compound  space group  functional  formation energy [eV per atom]
NaRhSSe  P3m1  r2SCAN  -0.89
Ga3Y5  C2/m  r2SCAN  -0.60